Computed values

At the PBEsol level, Rb2AgInCl6 double perovskite [Fm-3m] (remark: doubtful) shows a ⟨ε∞⟩ of 3.860 and an orientationally averaged refractive index in the long-wavelength limit of 1.965.
At the optB86b-vdW level, PtAg2Cu3 [P2/m, No. 10] shows an enthalpy of formation of 0.0 eV per atom.
According to vdW-DF2, β-Ga2O3 [C2/m, No. 12] (under uniaxial strain of -1.6% in the [100] direction) has an energy relative to the unstrained structure of 1.331 meV atom⁻¹ and a tension-positive uniaxial stress of -2.151 GPa.
According to r²SCAN+D3(BJ), Re2S3Se [Pm] (remark: doubtful) has a lattice constant c of 6.473 angstrom.
At the MACE-MPA-0 (machine-learned potential) level, HfNi2P2 [I4/mmm, No. 139] shows a Voigt–Reuss–Hill shear modulus of 58.42 GPa, an E_VRH of 158.8 GPa, a single-crystal elastic constant C11 of 280.5 GPa, a single-crystal elastic constant C12 of 126.4 GPa, a single-crystal elastic constant C13 of 145.9 GPa and a single-crystal elastic constant C33 of 293.8 GPa.
At the PET-OMAD-S+D3(BJ) (machine-learned potential) level, SrO4Cl2 [Ccce, No. 68] (remark: without LO-TO splitting) shows a highest-frequency Γ mode without LO–TO splitting of 859 1/cm.
According to LDA, TiIrAgGa [F-43m, No. 216] has an atomic volume of 15 Å³ per atom.
At the r2SCAN level, Cs2SrMnI2Br4 [I4/mmm, No. 139] (remark: doubtful: the cell and its end members may not have kept one structure) shows a ΔE_mix vs. Fm-3m Cs2SrMnBr6 and Fm-3m Cs2SrMnI6 of 6.061 meV atom⁻¹.
According to HSE06, Sc2InN3 [I4/mmm, No. 139] (+0.75% (001) biaxial strain) has a calculated smallest direct gap of 1.665 eV.
According to HSE06, Ti2RuSi2 [Immm, No. 71] has an enthalpy of formation of -0.8 eV per atom.
At the HSE06 level, 8H-SiC [P6_3mc, No. 186] (+1% (0001) biaxial strain) shows a calculated smallest direct gap of 3.874 eV. When unstrained SiC (3C, F-43m) is measured, the smallest direct gap is 6.0 eV (298 K).
At the PBEsol level, CsKHgTe [F-43m] shows a direction-averaged hole mass mh (harmonic mean) of 0.762 m₀, a Voigt–Reuss–Hill shear modulus of 6.76 GPa, an E_VRH of 17.68 GPa, a single-crystal elastic constant C11 of 21.75 GPa and a single-crystal elastic constant C12 of 12.06 GPa.